First-principles data

Task: estimate the SG4 result for a neutral vacancy on the Ni sublattice (6-fold site) in FeNi₃P₂ (space group C2/c) (calculated in a cell of 24 atoms).
Answer: electronic density of states near the Fermi level (within about 0.4 eV) 0.518 states/eV per atom

Task: estimate the AM05 result for a neutral vacancy on the Ta sublattice in Ti₃TaC (space group C2/m) (calculated in a cell of 30 atoms).
Answer: electronic density of states near the Fermi level (within about 0.4 eV) 1.029 states/eV per atom

Q: What does v2-sregTM give for ordered TiMoS₃.₅Te₀.₅ (space group P3m1)?
A: The electronic density of states near the Fermi level (within about 0.4 eV) is 0.341 states/eV per atom, the degree of spin polarisation around EF is 15.88 % and the maximum site-projected spin moment is 0.468 Bohr magnetons.

Task: estimate the r2SCAN+D3(BJ) result for a Pt substitutional on Cu in CaCu₂Si (space group P6₃/mmc) (site fraction 1/16).
Answer: electronic density of states near the Fermi level (within about 0.4 eV) 0.327 states/eV per atom

Q: What does DFT-PBEsol give for an Ag substitutional on Ni (site 3 of 5) in HfNi₁₂Al₃ (space group P4/mmm) (2.08% Ag substitution)?
A: The electronic density of states near the Fermi level (within about 0.4 eV) is 0.897 states/eV per atom, the degree of spin polarisation around EF is -16.16 %, the net magnetic moment of the simulation cell (spin only) is 5.984 Bohr magnetons and the maximum site-projected spin moment is 0.249 Bohr magnetons.

Q: What does optB88-vdW give for a neutral vacancy on the Ru sublattice (site 2 of 3) in Ru₇IrSi₈ (space group Fmmm) (calculated in a cell of 32 atoms) (remark: doubtful)?
A: The electronic density of states near the Fermi level (within about 0.4 eV) is 0.200 states/eV per atom.

Task: estimate the SCAN+rVV10 result for ordered Li₂RhAl₀.₇₅Ga₀.₂₅ (space group P4̄3m).
Answer: electronic density of states near the Fermi level (within about 0.4 eV) 0.279 states/eV per atom and E_mix (ref. Li₂RhGa and Li₂RhAl, both F4̄3m) -1.309 meV/atom

Q: What does vdW-DF-cx give for a neutral Ge antisite on the Bi site in Ge₂BiGaTe₅ (space group R3m) (calculated in a cell of 36 atoms) (remark: doubtful)?
A: The electronic density of states near the Fermi level (within about 0.4 eV) is 0.342 states/eV per atom.